Computed values

amorphous phase of In-Ga-Zn-O with 2:1:3 cation stoichiometry, Ga atom (with a share of the trapped electrons; neighbours O at 1.87, 1.88 and 1.91 Å; nearest metal In at 2.58 Å; 2.49 Å from the defect) at interstitial H (charge -1; as a hydroxyl; nearest metals Zn at 2.4 Å, Ga at 2.5 Å, Ga at 2.5 Å, Ga at 2.6 Å and Zn at 3.3 Å) by r²SCAN ΔSCF (remark: not checked against measurements; a learned potential made the glass; metals trap two of the electrons, and in HSE06 such forms are almost never as stable as charge +1; includes a lasting rearrangement of the glass; without the cell's charged background, about 0.2 eV higher per unit of positive charge) => core-level Ga 2p binding-energy shift (relative to its element's mean in the defect-free film) -0.33 eV
amorphous In-Ga oxide (In:Ga = 3:1), O atom (bonded to 2 In and 1 Ga at 1.85 to 2.13 Å) (the higher in coupling of 2 such), defect-free, quenched sample 6 by r²SCAN with semicore states (remark: such values missed their lab check; a learned potential made the glass) => quadrupole coupling C_Q of ¹⁷O 5.27 MHz
α-cristobalite SiO2(101) with 4.9 single silanols per nm², reaction O-Sn(iPr)(NMe2)2* + H2O → O-Sn(iPr)(NMe2)(OH)* + HNMe2 (co-reactant's ligand exchange; following O-H* + Sn(iPr)(NMe2)3 → O-Sn(iPr)(NMe2)2* + HNMe2; the grafted Sn is bonded to one O of the surface), 1.63 nm² cell by HSE06-D3(BJ)//r²SCAN+rVV10 with a ωB97M-V cluster correction (remark: r2SCAN+rVV10 missed its lab check on barriers) => activation barrier (from the adsorbed state) 0.23 eV, transition-state energy (relative to the separated reactants) -0.43 eV, reverse barrier (from the adsorbed products) 0.27 eV, overall barrier (largest rise from any state to a later one, desorption included) 0.58 eV
fluorinated (-111) face of monoclinic-phase HfO2 carrying 18.3 fluorine atoms per square nanometer, S atom (in F3S, which has no bond to the surface; bonded to 3 F) of reacted SF4 (split into F3S (with no bond to the surface) and F (on Hf)), 0.76 nm⁻² coverage by PBEsol ΔSCF on r²SCAN+rVV10 geometries (remark: not checked against measurements; the surface is metastable, as it has a lower form; other products may be lower; less sure, as electrons probably drifted into a level that the hole pulls down) => core-level S 2p3/2 binding-energy shift (relative to S bonded to 4 F in gaseous SF4) 0.53 eV
Zn2SnO4 (P4122) with Ta on 12.5% of the Zn sites (3.1×10²¹ cm⁻³), periodic array of neutral dopants, site beside 6 O, at the undoped r2SCAN lattice, site symmetry 1, no spin-orbit coupling by DFT (r2SCAN) (remark: not checked against measurements; its carriers are neither clearly free nor bound) => theoretical mean energy of the lowest minority-spin impurity band in the gap (above the valence band edge) 0.20 eV, theoretical bottom of the lowest minority-spin impurity band in the gap (above the valence band edge) 0.08 eV, theoretical top of the lowest minority-spin impurity band in the gap (above the valence band edge) 0.33 eV, filling of the lowest minority-spin impurity band in the gap 100 %, share on Ta of the lowest minority-spin impurity band in the gap 1 %, share on Ta's neighbors of the lowest minority-spin impurity band in the gap 9 %
a-Ga-Zn-O (cation ratio Ga:Zn = 2:1), O atom (of a hydroxyl; neighbours Ga at 1.93 Å (which has 5 O), Ga at 2.09 Å (4 O); H at 0.973 Å; 0.97 Å from the defect) at interstitial H (charge -1; as a hydroxyl; nearest metals Ga at 2.4 Å, Ga at 2.5 Å, Ga at 2.6 Å, Ga at 2.8 Å and Zn at 3.0 Å) by LAK ΔSCF on r²SCAN geometries (remark: a learned potential made the glass; metals trap two of the electrons; includes a lasting rearrangement of the glass; without the cell's charged background, about 0.2 eV higher per unit of positive charge) => core-level O 1s binding-energy shift (relative to its element's mean in the defect-free film) 0.48 eV
α-aluminium oxide, C(Al)–Y(Al) center, charge +2, C1 symmetry, local vibrational mode: the 2nd highest of 3 by RPBE at r²SCAN's lattice (remark: its lab check passed, but had no case like this) => harmonic wavenumber 1379 cm-1
wurtzite aluminium nitride (P63mc, #186), Zn(Al)–Zn(Al) center, charge 0, spin 1, about Cs symmetry, nucleus: Zn with 4 N at 1.94 to 2.30 Å, part of the defect, 1.98 Å from the atom with the most spin by hybrid DFT (HSE06) (remark: sensitive to the k-mesh; the isotropic part lacks core polarization) => principal ⁶⁷Zn hyperfine value (smallest in size) -21.3 MHz, principal ⁶⁷Zn hyperfine value (middle in size) -32.8 MHz, principal ⁶⁷Zn hyperfine value (largest in size) -33.0 MHz
SiH4 adsorbed on Si-terminated IrSi(011) (axes b < a < c) precovered with 5.7 F per nm², 1.57 nm² cell by rev-vdW-DF2 (remark: the surface itself rearranges; an adsorbed state may be short-lived; it may split as it lands; the layer has a lower arrangement that the search missed) => shortest bond from adsorbate H to surface Ir 1.88 Å, longest Si-H bond length within the adsorbate 1.57 Å
orthorhombic (Pca2_1) ZrO2(001) ferroelectric capacitor with Ti-terminated TiN(111) electrodes at zero bias, 8 cation planes thick, rock-salt TiN strained to fit the film, abrupt single-domain model, polarization counted from cubic fluorite, with 1/2 H added for each outermost cation at its top interface, polarized toward the top interface, planes counted from the interface that the polarization points away from by r²SCAN+rVV10 (remark: not checked against measurements) => density of states at the Fermi level in cation plane 1 0.25 per eV per cation, density of states at the Fermi level in cation plane 2 0.018 per eV per cation, density of states at the Fermi level in cation plane 3 0.0020 per eV per cation, density of states at the Fermi level in cation plane 4 0.00033 per eV per cation, density of states at the Fermi level in cation plane 5 0.00089 per eV per cation, density of states at the Fermi level in cation plane 6 0.013 per eV per cation
Si-Si bond breaking in SiF2-Si by F⁻/NH4⁺ in water, edge site, ten-atom Si cage with H termination, (100)-face cluster model, extra explicit H2O: 3, etchant: 1 mol/L, preassociated, mechanism: associative by r²SCAN-D4/SMD//B3LYP-D4 (remark: this method missed its lab check) => Gibbs energy barrier at 25 °C (largest rise from the reactants or any minimum reached first) 45.2 kJ/mol, log10 of the Eyring rate per bond in s⁻¹ (25 °C, 1 mol/L of preassociated etchant) 4.9
Mo (molybdenum) (Im-3m, #229), vacancy-mediated Cd diffusion, substituting for Mo, as a complex with a vacant Mo site by PBEsol on r²SCAN geometries (remark: not checked against measurements) => migration barrier (in all three dimensions) 1.37 eV, top of the highest hop in which the guest moves (above the lowest guest-vacancy pair) 0.46 eV, solute-vacancy binding energy (positive if they attract) 0.48 eV
CH3CH2I* decomposition to CH2CH2I* + H* over Ir(111) in the presence of coadsorbed ethylcyclopentadienyl (EtCp) at 1.9 nm⁻², surface cell area 1.61 nm² by RPBE//rev-vdW-DF2 (remark: the clean surface's cell may differ in width; further bonds break past the saddle) => energy of the transition state less that on the clean surface, both relative to the gas 0.26 eV
bare Cu(111) surface, C atom (in C2H6N; bonded to 3 H and N; one of 4 alike) of the adsorbed product of the step Ti(NMe2)3* → Ti(NMe2)2* + NMe2* (earlier: Ti(NMe2)4 dissociates at its bond to NMe2), 1.14 nm⁻² coverage by r²SCAN on r²SCAN+rVV10 geometries (remark: the product may have lower forms) => Bader charge of C (ground state) 0.40 e, Bader charge of C (with the core hole, counting its charge) -0.76 e, adsorbate's gain of Bader electrons with the core hole (which overstates the charge transfer) 0.63, range of the initial-state C 1s shifts over the like atoms (highest less lowest) 0.21 eV
an O vacancy holding one H in amorphous In-Sn oxide (In:Sn = 5:1), charge -1, with H bonded to In at 1.80 Å, In at 2.19 Å, and 2.48 Å from the nearest O by DFT (r2SCAN) (remark: a learned potential made the glass; this method's wavenumbers just missed their lab check) => highest harmonic wavenumber of H 1576 cm-1, Bader charge of H -0.50 e
amorphous Al2O3 on amorphous InGa3Zn2O8, Al atom (bonded to 5 O at 1.80 to 1.99 Å; 3.2 Å from the defect's centre; 0.1 Å into the amorphous InGa3Zn2O8 from the interface) at an O vacancy with added S (charge +2; 1.4 Å into the amorphous InGa3Zn2O8 from the interface) in a stack by hybrid DFT (HSE06) (remark: one small model of the interface; includes a wider rearrangement of the stack; an unsure alignment; atoms move off their sites) => intrinsic-atomic-orbital (IAO) charge of Al (ground state) 1.24 e
AlF3 (aluminum trifluoride), knocked-on aluminum atom, α-AlF3, CN = 6 (F), 176 atoms, 0 K, knock-on along the Miller–Bravais direction [1 -0.81 -0.19 0.09], 38° from the closest bond, miss distance 1.0 Å to the F atom 3.4 Å in front by r²SCAN molecular dynamics (remark: not checked against measurements; from the kinematics of one head-on collision with a free atom) => minimum H ion energy to give the threshold recoil (for any lasting damage) 295 eV, minimum He ion energy to give the threshold recoil (for any lasting damage) 91.1 eV, minimum B ion energy to give the threshold recoil (for any lasting damage) 50.2 eV, minimum F ion energy to give the threshold recoil (for any lasting damage) 42.3 eV, minimum Ar ion energy to give the threshold recoil (for any lasting damage) 42.6 eV, minimum As ion energy to give the threshold recoil (for any lasting damage) 52.7 eV
initially bare Si-Co-Si-trilayer-terminated CoSi2(111) after adsorption of 16.4 N per nm², 1.10 nm² surface cell by r²SCAN+rVV10 (remark: a rebuilt layer, which a real surface needn't reach; r2SCAN+rVV10's magnetism here may be an artefact) => mean Bader charge (added N bonded to 3 Si) -2.37 e, mean N-Si bond length (added N bonded to 3 Si) 1.747 Å
Ru-site Sn in amorphous Ru72B28, average over sites by DFT (r2SCAN) (remark: this method missed its lab check; a learned potential made the glass; some hops differ from the host atom's; only 1 site gave a value; sites were chosen for an easy hop of the host's atom) => activation energy of the vacancy hop relative to Ru's own (barrier difference less binding) -1.37 eV
a bilayer of GaSe-type Ga2SSe (Se-Ga-Ga-S from the bottom) on GaSe in AbbA AccA stacking, sites lettered from the bottom, anions in capitals, strained to a common lattice by rev-vdW-DF2 (remark: not checked against measurements; sensitive to the choice of valence shells) => energy relative to AbbA BaaB stacking 63.15 meV per unit cell, interlayer spacing between the facing atomic planes 3.855 Å
Si(111), with one H on each top Si atom, etch step (*Si)GeF3 → *SiF + GeF2(g) (GeF2 leaving), 1.15 nm² cell by rev-vdW-DF2//r²SCAN+rVV10 (remark: r2SCAN+rVV10 missed its lab check on desorption) => reaction energy (to the separated products) 0.16 eV
3C-SiC (F-43m), Au on Si's site, 3C polytype, charge 0, spin 3/2, about Td symmetry, nucleus: Si with 4 C at 1.89 Å, 5.34 Å from the atom with the most spin, mean of 12 alike by DD-PBE0 on HSE06 geometries (remark: the isotropic part lacks core polarization) => isotropic ²⁹Si hyperfine coupling a 0.45 MHz, axial ²⁹Si hyperfine coupling b (A∥ = a + 2b) -0.04 MHz
P (elemental phosphorus) (Cmce, #64), orthorhombic black phosphorus, a < c < b setting, relaxed uniaxial [001] tension by r²SCAN+rVV10 => strain energy (at 1% tensile strain) 0.3 meV/atom, strain energy (at 2.5% tensile strain) 1.9 meV/atom, strain energy (at 5% tensile strain) 7.6 meV/atom, strain energy (at 7.5% tensile strain) 16.9 meV/atom, strain energy (at 10% tensile strain) 29.2 meV/atom, strain energy (at 12.5% tensile strain) 44.4 meV/atom
a-Ga-Zn-O (cation ratio Ga:Zn = 1:2), Ga atom (bonded to 4 O at 1.84 to 1.92 Å), melt-quench model no. 3, without defects by r²SCAN with semicore states (remark: such values missed their lab check; a learned potential made the glass) => quadrupole coupling C_Q of ⁷¹Ga 14.4 MHz
clean GaSb (110) facet, reaction NH3(g) → NH2* + H* (dissociative adsorption; NH2 goes to the Ga atom and H to the Sb atom) at two bonded surface atoms (bare Ga and bare Sb), 1.58 nm² surface cell by RPBE//r²SCAN+rVV10 (remark: not checked against measurements) => adsorption energy before reaction (negative if bound) -0.63 eV, reaction energy (from the separated reactants to the product) 0.80 eV
SrZrO3 (perovskite, 8 f.u. cell, 6 Hf in place of Zr), single stress-free SQS, space group P21/m, pseudocubic axes a ≤ b ≤ c, single-domain response at 0 K and constant strain by r²SCAN+rVV10 with PBEsol's Born charges and ε∞ (remark: this method missed its lab check) => lowest principal static permittivity 26.7, middle principal static permittivity 29.9, highest principal static permittivity 30.5
rocksalt magnesia, vanadium-for-Mg substitution, q = +3 by DFT (r2SCAN) (remark: such values missed their lab check, which had only other elements; the frozen core may make Mg's shifts 10 to 20% too large) => initial-state Mg 2p binding-energy shift from the perfect crystal (mean over 9 atoms 3.0 Å from the defect's centre) 1.25 eV
(001)-oriented anatase TiO2 after surface hydroxylation (4.7 × 10¹⁴ terminal OH groups/cm²), surface O atom (bonded to 3 Ti, and to Hf of the adsorbate; 1.8 Å below the adsorbate-free surface's top heavy atom; one of 2 alike) beside intact adsorbed HfBr4, 0.78 nm⁻² coverage by r²SCAN ΔSCF on r²SCAN+rVV10 geometries (remark: its lab check passed, but had no case like this; the real surface's full reconstruction is left out) => core-level O 1s binding energy (from the vacuum level of the adsorbate-free surface, calibrated to one measured line) 535.88 eV, core-level O 1s binding-energy shift (relative to the substrate's own line) 0.22 eV, initial-state part of the O 1s shift (relative to the substrate's own line) 0.05 eV, final-state (screening) part of the O 1s shift (relative to the substrate's own line) 0.17 eV
bare CoO(100) surface, reaction CoCl2(CO)2* + 2 H* (on O) → Co vacancy holding 2 H + CoCl2(CO)2(g) at a top Co atom (originally bonded to 5 O), 1.42 nm² surface cell by RPBE//r²SCAN+rVV10 (remark: not checked against measurements; a state is an ion pair, not a neutral adsorbed molecule; a state may be metastable; a structure isn't fully relaxed; another spin state is close in energy; its electronic state is in doubt) => desorption energy of the etch product 1.68 eV
amorphous phase of In-Ga-Zn-O with 10:1:1 cation stoichiometry, O atom (bonded to 3 In and 1 Zn at 1.98 to 2.17 Å), melt-quench model no. 7, without defects by r²SCAN with semicore states (remark: such values missed their lab check; a learned potential made the glass) => quadrupole coupling C_Q of ¹⁷O 1.27 MHz
gas-phase dissociation SiF3(hmds)⁻ → SiF2(hmds)⁻ + F, hmds: bis(trimethylsilyl)amido by ωB97M-V//ωB97X-D3(BJ) (remark: not checked against measurements; the ion is at best metastable; a dipole-bound anion wouldn't show in this basis) => dissociation energy at 0 K 4.15 eV
O2 adsorbed on Ru(10-15) precovered with 1.2 dmpd per nm², 1.69 nm² cell, dmpd: 2,4-dimethylpentadienyl by r²SCAN+rVV10//rev-vdW-DF2 (remark: the same calculation in rev-vdW-DF2 missed its lab check on clean surfaces; an adsorbed state may be short-lived; it may split as it lands) => adsorption energy (negative if bound) -2.81 eV